First-principles data

Compound & Case & Functional & Remark & 0 K thermochemical threshold energy [eV] \\
\hline
ionizing collision of an electron with a free VOBr$_2$ molecule producing VOBr + Br⁺ + 2e & - & PBE0-D3(BJ)//ωB97X-D3(BJ) & not checked against measurements & 15.11 \\
dissociative electron attachment to gas-phase TiO(OH) forming OH⁻ and TiO & - & r²SCAN-D4//ωB97X-D3(BJ) & not checked against measurements & 2.92 \\
gas-phase dissociative electron attachment e⁻ + Te(NMe2)(OH) → Te(NMe2)⁻ + OH & - & r²SCAN-D4//ωB97X-D3(BJ) & not checked against measurements & 1.07 \\
the gas-phase dissociative electron attachment e⁻ + Me2CO → CH3CO⁻ + CH3 & parent molecule: acetone & ωB97M-V//ωB97X-D3(BJ) & not checked against measurements & 3.20 \\
gas-phase dissociative electron attachment e⁻ + Si(allyl)(OMe)3 → Si(OMe)3 + allyl⁻ & - & B2GP-PLYP-D3(BJ)//ωB97X-D3(BJ) & not checked against measurements & 2.95 \\
the gas-phase dissociative ionization e⁻ + CHCl2Br → CHCl2 + Br⁺ + 2 e⁻ & - & PBE0-D3(BJ)//ωB97X-D3(BJ) & - & 14.17 \\
gas-phase electron-impact dissociative ionization ScCl$_3$(CO) + e⁻ → CO⁺ + ScCl$_3$ + 2e⁻ & - & ωB97M-V//ωB97X-D3(BJ) & not checked against measurements & 14.85 \\
the gas-phase ion-pair formation e⁻ + SnCl3(OAc) → SnCl3⁻ + OAc⁺ (rearranged) + e⁻ & - & r²SCAN-D4//ωB97X-D3(BJ) & not checked against measurements & 7.29 \\